According to DFT (r2SCAN), rhombohedral Ru3NiCo3 (R3m) has a DOS within ~0.2 eV of EF of 1.102 states/eV per atom, a spin polarization near the Fermi level of -5.61 % and a highest spin magnetic moment among all atomic sites of 2.034 μ_B. According to rev-vdW-DF2, hexagonal TiMo2TaS8 (P-6m2) has a volume of 18 Å³ per atom. According to BEEF-vdW, monoclinic MnPtSe4 (C2/m) (remark: doubtful: it relaxed to a cell whose proportions differ from the given one's by over 8%) has a magnetization M of 0.5 μ_B/atom. According to DFT (PBEsol), tetragonal Fe5Pt3 (I4/mmm) has a single-crystal elastic constant C13 of 175.8 GPa, a single-crystal elastic constant C33 of 279.2 GPa, a single-crystal elastic constant C44 of 94.02 GPa, a highest spin magnetic moment among all atomic sites of 2.778 μ_B, a Hill-averaged Poisson ratio of 0.341 and a polycrystalline P-wave velocity of 4.745 km/s. At the hybrid DFT (HSE06) level, InSbTe2 (P4/mmm) shows a formation energy from the elements of -0.2 eV/atom. According to DFT (PBEsol), cubic perovskite PbZrO3 has a median energy of optical transitions of 5.683 eV. According to GAM, tetragonal FeTi2Ge2 (P4/mbm) (remark: doubtful: it relaxed to a cell whose proportions differ from the given one's by over 8%) has a formation energy from the elements of -0.4 eV/atom. According to N12, triclinic Y3CuO6 (P-1) has a CBM effective mass of 1.97 m0. At the DFT (r2SCAN) level, orthorhombic MgSbF5 (Immm) (remark: doubtful) shows a directionally averaged hole effective mass (harmonic mean) of 1.919 m0. At the DFT (r2SCAN) level, cubic MnRhCoGe (F-43m) (ε_[111] = -2%, uniaxial) shows a volume of 13 Å³ per atom. According to DFT (PBEsol), hexagonal LiBa2AuAs2 (P-6m2) has a DOS within ~0.2 eV of EF of 0.025 states/eV per atom, a Voigt–Reuss–Hill shear modulus of 31.70 GPa, a VRH Young's modulus of 78.37 GPa, a single-crystal elastic constant C11 of 106.2 GPa, a single-crystal elastic constant C12 of 34.01 GPa and a single-crystal elastic constant C13 of 26.81 GPa. At the DFT (LDA) level, tetragonal Ca2Hf2Ni11Pd (I4/mmm) (remark: doubtful: it includes the strain energy of another functional's geometry) shows a formation energy from the elements of -0.2 eV/atom. According to DFT (r2SCAN), rhombohedral BaPdMnGa (R3m) has a volume of 25 Å³ per atom. According to DFT (PBEsol), tetragonal ScPb2TaO6 (P4/mmm) (remark: doubtful) has a directionally averaged hole effective mass (harmonic mean) of 0.487 m0. According to r2SCANh, Zr2TiPtS8 (P2/m) has a theoretical VBM–CBM gap of 1.3 eV. At the TM level, hexagonal SrGa2P2 (P6_3/mmc) shows an onset of the high-absorption region (α ≥ 10/μm) of 2.027 eV, a reflectance at 589 nm of 39.62 %, a n at 589 nm of 4.317, an extinction coefficient at 589 nm of 0.570, a n at 193 nm of 1.018 and an extinction coefficient at 193 nm of 2.390. At the hybrid DFT (HSE06) level, tetragonal Zr2NbSb (P4/mmm) (remark: doubtful: it includes the strain energy of another functional's geometry) shows a formation energy from the elements of -0.5 eV/atom. According to DFT (r2SCAN), orthorhombic ordered CdS0.75Se0.25 (Pmc2_1) has an energy relative to the Pmn21 ordering of 0.262 meV per atom. According to DFT (LDA), tetragonal TiRhCoIn (I-4m2) has a magnetization M of 0.0 μ_B/atom. At the DFT (PBEsol) level, Al3AuO6 (P-1) (at 4 GPa) shows a volume of 10 Å³ per atom. According to DFT (PBEsol), tetragonal ordered Mg0.5Cd0.5Zn2Rh4Sn (I4/mmm) has a lowest optical phonon frequency at Γ (imaginary shown as negative) of 86.97 1/cm. At the DFT (r2SCAN) level, tetragonal AlGaSSe2 (P4_3) shows a CBM effective mass of 0.30 m0. According to DFT (r2SCAN), CoIrSb2O8 (P-1) (-0.75% biaxial strain in the (010) plane) has a lattice parameter along the a axis of 4.521 Å, a cell length b of 5.316 Å, a c lattice constant of 5.925 Å, a volumetric mass density of 7.793 g/cm^3, an average nearest-neighbor distance ⟨dNN⟩ of 1.917 Å and a min. O–1NN distance of 1.826 Å. According to HLE17, monoclinic Al2Ga3N3As2 (C2) has a CBM effective mass of 0.14 m0. At the DFT (PBEsol) level, orthorhombic In2O3 (Pbcn) ([001]–[010] shear strain: +3.6%) (remark: doubtful: two programs disagree under PBEsol) shows a directionally averaged hole effective mass (harmonic mean) of 2.332 m0. At the DFT (r2SCAN) level, tetragonal ordered MgSn0.5Ge0.5P2 (I-4) shows a directionally averaged hole effective mass (harmonic mean) of 0.337 m0, a Voigt–Reuss–Hill shear modulus of 32.52 GPa, a VRH Young's modulus of 84.06 GPa, a single-crystal elastic constant C11 of 99.62 GPa and a single-crystal elastic constant C12 of 50.42 GPa. At the MACE-MPA-0 (machine-learned potential) level, hexagonal CdNi5 (P-62m) (remark: without LO-TO splitting) shows a highest-frequency Γ mode without LO–TO splitting of 248 1/cm. According to SevenNet-l3i5 (machine-learned potential), cubic Cu3CaTe4 (P-43m) has a formation energy from the elements of -0.2 eV/atom. At the hybrid DFT (HSE06) level, Ge2Sn3C3 (Pm) shows a theoretical VBM–CBM gap of 0.0 eV. At the DFT (PBEsol) level, monoclinic ordered PbS0.1Se0.1Te0.8 (C2/m) shows a formation energy from the elements of -0.4 eV/atom. At the DFT (r2SCAN) level, rhombohedral La6IrO12 (R-3) ((0001) in-plane biaxial strain of +3%) (remark: doubtful: two programs disagree under PBEsol) shows a reflectance at 589 nm of 22.57 % and an extinction coefficient at 589 nm of 0.850. At the r2SCAN+D3(BJ) level, C9H14I6N2O4 (P21) (remark: doubtful: it includes the strain energy of another functional's geometry) shows a formation energy from the elements of -0.3 eV/atom.